{"compound": "samarium phosphate", "space_group": "No. 181", "method": "r2SCAN meta-GGA", "remark": "signs depend on the cell's orientation", "electrons' part of the Pockels coefficient (r41) [pm/V]": 0.00}
{"compound": "BaCu2(TeO3)2Cl2", "space_group": "P21", "method": "r2SCAN and HSE06", "highest polar longitudinal frequency [cm-1]": 750}
{"compound": "CuP3Sr2Zn2", "space_group": "No. 194", "system": "300 K", "method": "r2SCAN meta-GGA", "frequency below which heat is carried (50%) [cm-1]": 69, "frequency below which heat is carried (90%) [cm-1]": 113}
{"compound": "Cs3F3H12N4", "space_group": "No. 220", "method": "HSE06 hybrid DFT", "electronic permittivity": 2.28, "refractive index": 1.51, "birefringence": 0.000, "reflectance below the gap": 0.041, "electronic polarisability [Å³ per formula unit]": 19.3}
{"compound": "anti-bixbyite zinc nitride", "method": "r2SCAN + SOC", "remark": "The undoped crystal's own electrons and holes change the coefficient by 10 μV/K or more up to 10¹⁹ per cm³ at 300 K, up to 10²⁰ at 600 K and up to 10²⁰ at 900 K, and the second set's often at heavier doping and lower temperature too. Those values, of which some even have their sign reversed, hang on the gap, and on giving electrons and holes the same relaxation time. r2SCAN usually makes a gap too narrow. HSE06 gives these bands a gap of 0.93 eV", "undoped Seebeck coefficient (300 K) [μV/K]": -135, "undoped Seebeck coefficient (600 K) [μV/K]": -90, "undoped Seebeck coefficient (900 K) [μV/K]": -75}
{"compound": "InS3Sb", "space_group": "No. 62", "method": "r2SCAN meta-GGA", "band edge's slope at 300 K (valence edge at a fixed lattice) [meV/K]": 0.30, "band edge's zero point shift (valence edge at a fixed lattice) [meV]": 69, "band edge's shift at 300 K (valence edge at a fixed lattice) [meV]": 133}
{"compound": "Sc2Se4Sr", "space_group": "No. 63", "method": "r2SCAN+rVV10 and r2SCAN", "mean longitudinal polar phonon [meV]": 27}
{"compound": "AlGaTe4Zn", "space_group": "No. 82", "method": "r2SCAN+rVV10", "mean phonon frequency (Zn) [cm-1]": 135, "mean phonon frequency (Ga) [cm-1]": 163, "mean phonon frequency (Al) [cm-1]": 282, "mean phonon frequency (Te) [cm-1]": 107}